Computed values

Q: What does rev-vdW-DF2 give for the band of the antisymmetric C-H stretch of CH3 bonded to Al (2 modes per cell) at the reacting site after the step SiMe3* → SiMe2* + Me* (earlier: SiMe3(NMe2) dissociates at its bond to NMe2) on bare Al(111) (1.1 nm² cell) (remark: the product may have lower forms)?
A: The average length of the bonds undergoing the stretching vibration is 1.105 Å.

Q: What does r²SCAN+rVV10 give for the band of the O-H stretch of weakly hydrogen-bonded OH bonded to Si (the higher in wavenumber of 2 such; 2 modes per cell) at the reacting site after the step Sn-O-H* + HfCl4 → Sn-O-HfCl3* + HCl (earlier: SnCl4 binds at O-H and loses Cl as HCl, then H2O replaces the grafted group's Cl with OH, releasing HCl (three times)) on OH-terminated α-cristobalite SiO₂(101) with 4.9 single Si-OH groups per nm² (slab model with a cell area of 1.6 nm²) (remark: the product may have lower forms)?
A: The average length of the bonds undergoing the stretching vibration is 0.965 Å, the axial component of the bond's Cartesian interatomic force constant is 48.7 eV/Å² and the hydrogen-bonding distance r(H···O) is 2.58 Å.

Q: What does GGA-PBEsol give for the band of the Ru-O stretch of O bonded to C and Ru (2 modes per cell) at the reacting site after the step W(CO)6 → W(CO)5* + CO* on Ru(0001) (clean) (slab model with a cell area of 1.0 nm²) (remark: the product may have lower forms)?
A: The average length of the bonds undergoing the stretching vibration is 2.154 Å.

Task: estimate the r²SCAN+rVV10 result for the band of the S-C stretch of CH3 bonded to S (mixed with the skeletal bend at S bonded to C and three O; one mode per cell) at the reacting site after the step OH* + MeSO3H → O3SMe* + H2O on hydroxylated m-HfO₂(-111) with 2.3 terminal and 2.3 bridging OH groups per nm² (slab model with a cell area of 1.3 nm²) (remark: the product may have lower forms).
Answer: average length of the bonds undergoing the stretching vibration 1.757 Å, axial component of the bond's Cartesian interatomic force constant 16.6 eV/Å² and fraction of the band's vibrational character from the assigned motion 60 %

Q: What does rev-vdW-DF2 give for the band of the antisymmetric C-H stretch of CH3 bonded to Si (6 modes per cell) at the reacting site after the step O-H* + SiMe3(NMe2) → O-SiMe3* + HNMe2 on Si(111), with one OH on each top Si atom (1.2 nm² cell) (remark: an idealized termination; the product may have lower forms)?
A: The average length of the bonds undergoing the stretching vibration is 1.103 Å.

Q: What does GGA-PBEsol give for the band of the antisymmetric Rh-O stretch of O bonded to three Rh (4 modes per cell) at the reacting site after the step O2 → O* + O* (O2 dissociates at its O-O bond) on Rh(111) (clean) (slab model with a cell area of 1.0 nm²) (remark: the product may have lower forms)?
A: The average length of the bonds undergoing the stretching vibration is 1.978 Å.

Task: estimate the GGA-PBEsol result for the band of the Si-N stretch of NH2 bonded to Hf and Si (2 modes per cell) at the reacting site after the step N-HfCl(NH2)2* + NH3 → N-Hf(NH2)3* + HCl (earlier: HfCl4 binds at N-H and loses Cl as HCl, then NH3 replaces the grafted group's Cl with NH2, releasing HCl (twice)) on β-Si3N4(0001) with 6.0 NH2 and 6.0 NH per nm² (1.5 nm² cell) (remark: the product may have lower forms).
Answer: average length of the bonds undergoing the stretching vibration 1.772 Å

Q: What does rev-vdW-DF2 give for the band of the O-H stretch of weakly hydrogen-bonded OH bonded to Al (4 modes per cell) at the reacting site before the step O-H* + MoO2Cl2 → O-MoO2Cl* + HCl on OH/H-terminated AlN(10-10) (one OH on each surface Al, one H on each surface N) (slab model with a cell area of 0.9 nm²)?
A: The average length of the bonds undergoing the stretching vibration is 0.976 Å.

Q: What does r²SCAN+rVV10 give for the band of the O-H stretch of OH bonded to two Al (the higher in wavenumber of 2 such; 2 modes per cell) at the reacting site before the step O-H* + Ru(EtCp)2 → O-Ru(EtCp)* + EtCpH on hydroxylated α-Al2O3(0001), with 15.3 bridging OH per nm² (1.4 nm² cell)?
A: The average length of the bonds undergoing the stretching vibration is 0.957 Å and the axial component of the bond's Cartesian interatomic force constant is 51.1 eV/Å².

Task: estimate the r²SCAN+rVV10 result for the band of the symmetric Al-C stretch of CH3 bonded to Al (mixed with the rock of CH3 bonded to Al; one mode per cell) at the reacting site after the step O-H* + AlMe3 → O-AlMe2* + CH4 on amorphous InGaZnO4 with 6.9 OH per nm² (1.2 nm² cell) (remark: one small patch, and a learned potential made the glass; the product may have lower forms).
Answer: average length of the bonds undergoing the stretching vibration 1.966 Å, axial component of the bond's Cartesian interatomic force constant 11.6 eV/Å² and fraction of the band's vibrational character from the assigned motion 42 %

Task: estimate the rev-vdW-DF2 result for the band of the Si-H stretch of SiH3 bonded to Si (the lower in wavenumber of 2 such; one mode per cell) at the reacting site after the step Si2H6(g) → Si2H5* + H* (at the two atoms of one dimer (bare Si and bare Si)) on Si₀.₅Ge₀.₅(001)-2×1 (clean) (slab model with a cell area of 2.5 nm²) (remark: the product may have lower forms).
Answer: average length of the bonds undergoing the stretching vibration 1.503 Å